compound & space group & functional & N(E) within ~0.4 eV of E$_F$ [states/eV per atom] \\
\hline
RuAuNi4Si6 & Pmm2 & optB88-vdW & 0.330 \\